{"compound": "Hf2TiC3", "space_group": "P-3m1", "method": "SevenNet-0 (machine-learned potential)", "remark": "without LO-TO splitting", "highest zone-center phonon [cm⁻¹]": 645}
{"compound": "hcp Y", "space_group": "P63/mmc", "method": "GGA-PBE", "remark": "without LO-TO splitting", "highest zone-center phonon [cm⁻¹]": 149}
{"compound": "ordered Mg0.5Zn0.5O", "space_group": "P-6m2", "system": "+2% strain along [1-100], no Poisson relaxation", "method": "PET-OMat-S (machine-learned potential)", "remark": "without LO-TO splitting", "highest zone-center phonon [cm⁻¹]": 463}
{"compound": "In1 Pd2 Sb1", "space_group": "P-6m2", "method": "PET-MAD-S 1.6 (machine-learned potential)", "remark": "without LO-TO splitting", "highest zone-center phonon [cm⁻¹]": 200}
{"compound": "K2NiF4-type K2MgF4", "method": "r²SCAN", "remark": "without LO-TO splitting", "highest zone-center phonon [cm⁻¹]": 505}
{"compound": "ordered MoAs0.5P0.5", "space_group": "P-6m2", "method": "GGA-PBEsol", "remark": "without LO-TO splitting", "highest zone-center phonon [cm⁻¹]": 425}
{"compound": "fluorite-type CoSi2", "method": "GFN1-xTB (tight binding)", "remark": "without LO-TO splitting", "highest zone-center phonon [cm⁻¹]": 336}
{"compound": "hcp Cd", "method": "PET-OMat-S (machine-learned potential)", "remark": "without LO-TO splitting", "highest zone-center phonon [cm⁻¹]": 101}